DFT results

Rh (Fm-3m), free-standing 3.08 nm thick (111) film, 14 atomic layers, with 8 O atoms/nm² adsorbed in an ordered layer on the top face, 300 K, current along [10-1] / PBEsol on rescaled r2SCAN geometries (remark: not checked against measurements) / Sharvin conductance per unit width with E_F shifted by -0.2 eV 63.8 G₀/nm / Sharvin conductance per unit width with E_F shifted by -0.1 eV 63.5 G₀/nm / Sharvin conductance per unit width with E_F shifted by +0.1 eV 59.6 G₀/nm / Sharvin conductance per unit width with E_F shifted by +0.2 eV 59.7 G₀/nm
cubic AlNb₃ (Pm3̄n, no. 223), free-standing (100) slab, 1.5 nm thick,, thickness: 11 atomic layers, termination: Al/Nb on each face, T = 300 K, J ∥ more conductive in-plane <100> axis / PBEsol + non-self-consistent spin-orbit coupling on rescaled r2SCAN geometries (remark: not checked against measurements; functionals differ widely on its moments) / ballistic conductance normalised to width 7.50 G₀/nm / Sharvin conductance per unit area 0.392 ×10¹⁵ S/m² / conductance per unit cross section relative to bulk in the ballistic limit 0.433 / fraction of bulk conductivity at the same constant scattering time 0.239
hexagonal Re (P6₃/mmc, no. 194), free-standing (101̄1) slab, 0.42 nm thick,, conduction along [12̄10] at 300 K, 4 layers of atoms, each face ending in Re and cut 0.35 Å above the layer beneath / DFT (r2SCAN) (remark: not checked against measurements) / ballistic conductance normalised to width 6.53 G₀/nm / Sharvin conductance per unit area 1.20 ×10¹⁵ S/m² / conductance per unit cross section relative to bulk in the ballistic limit 1.08 / fraction of bulk conductivity at the same constant scattering time 0.778
cubic Ag (Fm3̄m, no. 225), free-standing (111) slab, 0.71 nm thick,, 3 atomic layers thick, top surface covered by an ordered chlorine overlayer at 6.9 atoms nm⁻², T = 300 K, current ∥ [101̄] / PBEsol on rescaled r2SCAN geometries (remark: not checked against measurements; the adsorbed atoms are so close that they probably repel and overlap) / ballistic conductance normalised to width 5.96 G₀/nm / Sharvin conductance per unit area 0.658 ×10¹⁵ S/m² / conductance per unit cross section relative to bulk in the ballistic limit 0.711 / fraction of bulk conductivity at the same constant scattering time 0.442 / ballistic conductance ratio G/G_clean (same crystallographic direction) 0.667
tetragonal MoSi₂ (I4/mmm, no. 139), free-standing (101) slab, 1.19 nm thick,, 12 atomic layers thick, terminated on each side by Si 0.99 Å above the next Mo plane before relaxation, ordered top-side H adsorption at 7.4×10¹⁴ atoms/cm², [11̄1̄] transport at 300 K / DFT (r2SCAN) (remark: not checked against measurements) / ballistic conductance normalised to width 4.24 G₀/nm / Sharvin conductance per unit area 0.277 ×10¹⁵ S/m² / conductance per unit cross section relative to bulk in the ballistic limit 2.05 / fraction of bulk conductivity at the same constant scattering time 1.14 / ballistic conductance ratio G/G_clean (same crystallographic direction) 0.681
orthorhombic Si₂Ti (Cmcm, no. 63), free-standing (010) slab, 1.58 nm thick,, [001] transport at 300 K, 11 atomic layers, two Si-terminated surfaces with an as-cut outer Si–Ti interlayer distance of 1.99 Å / RPBE on rescaled r2SCAN geometries (remark: not checked against measurements) / ballistic conductance normalised to width 10.8 G₀/nm / Sharvin conductance per unit area 0.524 ×10¹⁵ S/m² / conductance per unit cross section relative to bulk in the ballistic limit 1.43 / fraction of bulk conductivity at the same constant scattering time 1.40
OsAl (Pm-3m), free-standing 0.85 nm thick (110) film, 4 atomic layers, 300 K, current along [001] / DFT (r2SCAN) (remark: not checked against measurements) / Sharvin conductance per unit width with E_F shifted by -0.2 eV 12.1 G₀/nm / Sharvin conductance per unit width with E_F shifted by -0.1 eV 11.8 G₀/nm / Sharvin conductance per unit width with E_F shifted by +0.1 eV 12.6 G₀/nm / Sharvin conductance per unit width with E_F shifted by +0.2 eV 12.8 G₀/nm